* niobium antimonide (NbSb2) in C2/m: DFT-PBEsol (remark: doubtful) density of states within about 0.2 eV of the Fermi level 0.160 states/eV per atom
* defect chalcopyrite CdIn2Te4, neutral interstitial Li (Li(i)), 35 atoms per supercell, pure elements as reference: PET-OMat-S+D3(BJ) (machine-learned potential) formation energy -1.35 eV
* Ir-Pt-Al compound IrPtAl2 in P4/mmm, (110) face, 8.2 Å thick layer: DFT-PBE mean distance to the nearest neighbour 2.604 Å, distance between the film's outermost nuclei 6.342 Å, shortest distance between two atoms 2.545 Å
* S3 Se1 Te1 Zn5(100) slab in Imm2, 8.0 Å thick layer: PBEsol+D3(BJ) electron affinity 3.48 eV
* ordered Cd0.2Zn0.8S in R3m: MACE-MPA-0 (machine-learned potential) volume 21.3 Å³ per atom
* Mn2Fe2Co in Cm: DFT-PBEsol density of states within about 0.2 eV of the Fermi level 1.477 states/eV per atom, spin polarisation near the Fermi level -10.78 %, largest spin moment on one atom 1.032 μB
* rutile VO2(001) slab, 7.0 Å thick layer: DFT-PBEsol work function 4.71 eV [experiment: VO2 (P21/c): work function = 4.81 eV]
* hexagonal Li3P, As replacing P (AsP), doped at 1 in 18, biaxially strained by +2% in the (0001) plane: AM05 theoretical widest gap near the Fermi level 0.716 eV, theoretical gap between filled and empty levels 0.716 eV
* sodium zinc arsenide (NaZnAs) in P4/nmm, (100) face, 6.2 Å thick layer: vdW-DF-cx (remark: doubtful: it includes the strain energy of another functional's geometry) surface energy 0.78 J/m²
* RuNiSi4 in C2/m: DFT-PBE volume 14.0 Å³ per atom
* Hf-Nb-Al compound HfNbAl6 in C2/m, Ge replacing Al (GeAl) (next to 8 Al, 3 Hf and 1 Nb), sublattice concentration 1/18: DFT-PBE lattice constant a 9.573 Å, lattice constant b 3.892 Å, lattice constant c 7.804 Å, mean distance from the doped site to its 12 nearest neighbours 2.898 Å, change in volume per atom -0.337 %
* vanadium ruthenium cobalt silicide (V3RuCo2Si3) in Imm2, (100) face, 7.7 Å thick layer: DFT-PBEsol surface energy 2.11 J/m²